Compound & System & Theory & Remark & on-site spring constant k$_{min}$ of bismuth in the most compliant direction [eV/Å²] & Bi self-force constant in the principal direction of intermediate stiffness [eV/Å²] & on-site force constant of Bi along the stiffest direction [eV/Å²] \\
\hline
diamond (C) & Bi on a lattice site (BiC), zero net charge, N↑ − N↓ = 1 & HSE & from a small supercell, whose images affect the defect strongly & 52.7 & 56.6 & 56.6 \\